When Fe2MoTe6 (space group C2/m) is calculated with PBEsol+DMFT, the maximum short-time (τ = 0) d-shell moment is 1.839 μ_B and the mass enhancement m*/m is 1.338. When ThCr2Si2-type BaRh2As2 is calculated with r²SCAN+rVV10 (remark: doubtful: it includes the strain energy of another functional's geometry), the ΔEf is -0.94 eV/atom. We ran MACE-MPA-0 (machine-learned potential) on KHTeO3 (space group P-1) and found that its volume per atom is 18.2 Å³ per atom. We ran BEEF-vdW on W3Ta7 (space group C2/m) and found that its DOS within ~0.2 eV of EF is 1.004 states/eV per atom. When C6H4S4 (space group P21/c) (under 6 GPa) is calculated with HSE06+D3(BJ), the calculated direct band gap is 1.559 eV and the orientationally averaged effective hole mass (harmonic average) is 1.361 m0. We ran HSE on Cd2GeSiAs4 (space group P1) and found that its calculated band gap Eg is 0.00 eV. When GaNBr (space group C2/m) is calculated with HSE, the average electron effective mass is 0.47 m0. When HfMo2N2 (space group Immm) is calculated with r²SCAN, the Debye temperature from elastic constants is 433.4 K. When PrLi2In (space group Fm-3m) is calculated with r²SCAN, the ΔEf is -0.36 eV/atom. We ran OFR2 on ordered Sn0.5Si0.5O2 (space group F-43m) and found that its volume per atom is 22.4 Å³ per atom. We ran TPSS on Mg5NiIn (space group P4/mmm) (+1.5% equibiaxial strain in (001)) (remark: doubtful) and found that its strain-induced change in total energy is 1.296 meV atom⁻¹. We ran GGA-PBEsol on ordered Zr0.25Ti0.75O2 (space group Pm) (uniaxial strain ∥ [010]: +2.4%) and found that its volume per atom is 12.3 Å³ per atom. We ran r²SCAN+rVV10 on Pb5H10N2Te2 (space group C2/c) (under 6 GPa) and found that its orientationally averaged effective hole mass (harmonic average) is 0.282 m0. When famatinite Cu3SbS4 (space group I-42m) (+1% uniaxial strain along [001]) is calculated with r²SCAN, the strain averaged over the two transverse directions is -0.376 %. When PN9 (space group R-3) is calculated with r²SCAN+D3(BJ), the average electron effective mass is 1.96 m0. When CsCoC4O4 (space group I-4) (-1.5% equibiaxial strain in (001)) is calculated with GGA-PBEsol, the calculated direct band gap is 3.962 eV. We ran r²SCAN+D3(BJ)-ATM on Ta5Rh (space group Cmmm) (uniaxial strain ∥ [100]: +2%) and found that its strain-induced change in total energy is 3.212 meV atom⁻¹ and its uniaxial stress (tension positive) is 3.136 GPa. We ran GGA-PBEsol on VPd3 (space group P63/mmc) (+1.5% equibiaxial strain in (0001)) and found that its magnetic moment per atom is 0.27 μ_B/atom. When MoNi3 (space group P63/mmc) is calculated with TM, the DOS within ~0.2 eV of EF is 1.045 states/eV per atom. We ran PET-OMat-S (machine-learned potential) on ZrAg3S4 (space group P-43m) and found that its lowest zone-center optical phonon frequency (negative if imaginary) is 44.30 cm-1. We ran mBEEF on Sr2Sc2Se5 (space group Ima2) (remark: doubtful: it includes the strain energy of another functional's geometry) and found that its ΔEf is -1.95 eV/atom. We ran GGA-PBEsol on FeIr2 (space group P-3m1) (moments aligned ↑↑↓) and found that its largest local magnetic moment (spin contribution) is 2.394 μ_B, its DOS within ~0.4 eV of EF is 1.091 states/eV per atom and its electron spin polarization in an energy window around EF is -4.63 %. We ran r²SCAN on BaAgTeF (space group P4/nmm) and found that its G_VRH is 17.64 GPa, its E_Hill is 46.91 GPa, its elastic stiffness c11 is 88.82 GPa, its elastic stiffness c12 is 25.60 GPa and its elastic stiffness c13 is 37.09 GPa. We ran r²SCAN on Ti4Ru2Fe4Ir2Zn3Ga (space group Fmm2) (under 4 GPa) and found that its maximum distance from Fe to its first-shell neighbors is 2.628 angstrom and its relative volume change is -2.990 %.